BeAlRhSe$_4$ [Imma], (103) face; r²SCAN (remark: may be polar); surface energy 0.70 J/m²
YSi$_3$ [I4/mmm], (301) face; r²SCAN; surface energy 0.95 J/m²
Y4Zr3O12 [P-1], (1-20) surface; r²SCAN; surface energy 1.10 J/m²
La$_2$O$_2$Te [I4/mmm], (103) face; r2SCAN+rVV10; surface energy 0.84 J/m²
BeSiAs2 [P-42c], (211) surface; r²SCAN; surface energy 1.08 J/m²
CaIn$_5$Pb$_2$ [P4/mmm], (100) face; GGA-PBEsol; surface energy 0.55 J/m²
NaBaMgGeN3 [C2/m], (11-1) surface; r²SCAN; surface energy 0.81 J/m²
Cu3Mg2SbO6 [R-3c], (10-10) surface; r²SCAN; surface energy 1.22 J/m²
Cs4PrDy2BiSeS7 [P3m1], (0001) surface; r²SCAN; surface energy 0.42 J/m²
Rb2BrCl5 [Pmn21], (101) surface; r2SCAN+rVV10; surface energy 0.21 J/m²
RuAsSe [P-1], (100) surface; r2SCAN+rVV10; surface energy 1.21 J/m²
Mg$_3$W$_2$Mo$_3$N$_{10}$ [P6$_3$/mmc], (10$\bar{1}$2) face; r²SCAN; surface energy 3.00 J/m²
ordered In$_{0.25}$Al$_{0.75}$As [I$\bar{4}$2m], (110) face; r2SCAN+rVV10; surface energy 0.90 J/m²
HoNiZnSi$_2$ [I$\bar{4}$m2], (112) face, no spin; r²SCAN; surface energy 1.48 J/m²
Cs$_2$In$_2$Sb$_2$I [Immm], (015) face; r2SCAN+rVV10; surface energy 0.29 J/m²
CaZnSnP$_2$ [P6$_3$mc], (10$\bar{1}$0) face; r2SCAN+rVV10; surface energy 0.87 J/m²
LiCa$_3$Ni$_8$O$_{16}$ [Pm], (001) face; r²SCAN; surface energy 1.15 J/m²
MnAlSi [I4mm], (110) face, no spin; r²SCAN; surface energy 2.15 J/m²
CsSrAsSe4 [P212121], (210) surface; r2SCAN+rVV10; surface energy 0.28 J/m²
Zn4In2As3I5 [Pmm2], (010) surface; r²SCAN; surface energy 0.15 J/m²
Cs$_2$NiTe$_2$ [Cmmm], (111) face, no spin; r2SCAN+rVV10; surface energy 0.41 J/m²
CeV$_4$O$_{12}$ [Pbcn], (001) face; r²SCAN; surface energy 0.38 J/m²
FeCo2Ni3Pt3 [Pmmm], (001) surface; r²SCAN; surface energy 2.26 J/m²
TlI2 [P21/c], (11-1) surface; r2SCAN+rVV10 (remark: perhaps lowered by a distortion); surface energy 0.19 J/m²
NiPt$_4$S$_5$ [P4$_2$/mmc], (001) face, no spin; r²SCAN; surface energy 0.88 J/m²
DyGaAl [P6$_3$/mmc], (11$\bar{2}$4) face; r²SCAN; surface energy 1.28 J/m²
PbAuF$_5$ [C2/c], (010) face; r2SCAN+rVV10; surface energy 0.26 J/m²
CsTlZrTe$_2$Se [P2$_1$/c], (110) face; r²SCAN; surface energy 0.10 J/m²
Mn$_2$FeGa [Imm2], (110) face; r²SCAN; surface energy 1.93 J/m²
Cs$_2$SnO$_3$ [C2/m], (001) face; r²SCAN; surface energy 0.25 J/m²
Cu$_2$ZnSnSe$_4$ [I$\bar{4}$2m], (001) face; r²SCAN; surface energy 0.33 J/m²
Ti2GeN [P63/mmc], (10-12) surface; r²SCAN; surface energy 1.84 J/m²